Computed values

amorphous Ga-Zn oxide (Ga:Zn = 2:1), O atom (bonded to 2 Ga and 1 Zn; 3.99 Å from the defect) at interstitial H (charge -1; as a hydroxyl; nearest metals Ga at 2.5 Å, Ga at 2.5 Å, Ga at 2.6 Å, Ga at 3.0 Å and Ga at 3.1 Å) | HSE06 on r2SCAN geometries (remark: such values missed their lab check; a learned potential made the glass; metals trap two of the electrons; includes a lasting rearrangement of the glass) | C_Q(¹⁷O) 4.85 MHz